Within PBEsol, Ni2InCuSn4 (P-3m1) is found to have a single-crystal elastic constant C33 of 157.3 GPa, a single-crystal elastic constant C44 of 46.09 GPa, a Voigt-Reuss-Hill Poisson ratio ν_VRH of 0.304, a vL (polycrystal) of 4.164 km/s, a transverse sound velocity vt of the polycrystalline aggregate of 2.211 km/s and an elastic-constant Debye temperature TD of 273.7 K.
Ag₂CeN₂ (P3̄m1, no. 164) ((0001)-plane biaxial strain: -1.2%) was studied in MACE-MPA-0 (machine-learned potential), where its V/N equals 15.6 Å³/atom.
Within HSE06, LiLa₂RuO₆ (P2₁/c, no. 14) ((001)-plane biaxial strain: +2.4%) is found to have a strong optical absorption onset E_onset at 10 μm⁻¹ of 3.545 eV, a reflectivity at 589 nm of 16.52 %, an index of refraction n for 589 nm light of 2.369, an absorption index k at 589 nm of 0.000, an index of refraction n for 193 nm light of 2.799 and an absorption index k at 193 nm of 0.699.
Within PBEsol, In₃BN₄ (P6̄m2, no. 187) is found to have a density of states within about 0.2 eV of the Fermi energy of 0.232 states/eV per atom.
Ti₂Ni₇ (C2/m, no. 12) was studied in SevenNet-l3i5 (machine-learned potential), where its formation energy per atom equals -0.39 eV atom⁻¹.
InGa2 (I4/mmm) (+2% uniaxial strain along [100]) was studied in r2SCAN (remark: doubtful: the k-mesh, or the interpolation on it, may be too coarse), where its avg. transverse strain εT equals -0.720 %.
Sr3MnO (Pm-3m) was studied in HSE06, where its density of states within about 0.2 eV of the Fermi energy equals 0.435 states/eV per atom and its largest on-site spin moment equals 4.715 μ_B.
Rh₃Mg₂In (P4/mmm, no. 123) was studied in r2SCAN, where its density of states within about 0.2 eV of the Fermi energy equals 0.374 states/eV per atom, its isotropic shear modulus μ (Hill approximation) equals 73.62 GPa, its E_VRH equals 188.0 GPa, its single-crystal elastic constant C11 equals 217.3 GPa, its single-crystal elastic constant C12 equals 102.0 GPa and its single-crystal elastic constant C13 equals 101.1 GPa.
Within MVS, ThCr2Si2-type NpCo₂Si₂ (remark: not the ground state; doubtful) is found to have a computed bandgap energy of 0.00 eV.
Within r2SCAN, NaAg₂GeSi (I4mm, no. 107) is found to have a V/N of 19.8 Å³/atom.
C₆N₄ (P2₁/c, no. 14) was studied in rVV10, where its V/N equals 14.9 Å³/atom.
Within HSE06, Rb2CaBr2I2 (I4/mmm) (on the lattice of Rb2CaCl2I2) is found to have a computed Eg^dir of 5.231 eV.
Within HSE06, BeMnO₂ (I4̄2d, no. 122) (remark: not the ground state) is found to have a formation energy per atom of -2.31 eV atom⁻¹.
Within r2SCAN, Co₃Ni₂Si₅ (C2/m, no. 12) (fixed Co₃Pt₂Si₅ cell) is found to have a mean nearest-neighbour (NN) spacing of 2.304 Å and an avg. NN distance at the Ni site (12 neighbors) of 2.635 Å.
LiAg2BiCl6 (R3) was studied in PET-MAD-S 1.6 (machine-learned potential) (remark: without LO-TO splitting), where its highest Γ-point phonon frequency equals 254 cm-1.
SrLa2SnO6 (R3) (+1% biaxial strain in the (0001) plane) was studied in DD-PBE0, where its computed bandgap energy equals 5.54 eV.